{"formula": "F-terminated Si0.5Ge0.5(100)-(2×1) surface with one F per dimer atom", "case": "etch step (*Ge)GeF3 + H(g) → *Ge• + GeHF3(g) (H• breaking the last Ge-Ge back bond; once the site has reacted with 2 F2), surface unit cell of 1.22 nm²", "xc": "HSE06-D3(BJ)//r2SCAN+rVV10 with a ωB97M-V cluster correction", "remark": "not checked against measurements; one random arrangement of the alloy", "reaction energy (from the separated reactants to the separated products) [eV]": -1.19}